DFT results

Q: What does hybrid DFT (HSE06) give for a missing Al atom next to an Y-on-Al substitution in α-aluminium oxide (R-3c) (charge 0, spin 1/2, about C1 symmetry, nucleus: Al with 6 O at 1.83 to 1.98 Å, 1.98 Å from the atom with the most spin) (remark: a lower, rearranged state exists; the isotropic part lacks core polarization)?
A: The ²⁷Al isotropic hyperfine coupling constant is -12.3 MHz and the ²⁷Al anisotropic hyperfine constant b (A∥ = a + 2b) is 0.99 MHz.

Task: estimate the DD-PBE0 on HSE06 geometries result for a C-on-N substitution next to a B-on-Al substitution in w-aluminium nitride (charge +2, spin 1/2, about Cs symmetry, nucleus: Al with 4 N at 1.86 to 2.02 Å, 3.13 Å from the atom with the most spin, mean of 2 alike) (remark: the isotropic part lacks core polarization).
Answer: ²⁷Al isotropic hyperfine coupling constant 34.0 MHz and ²⁷Al anisotropic hyperfine constant b (A∥ = a + 2b) 3.36 MHz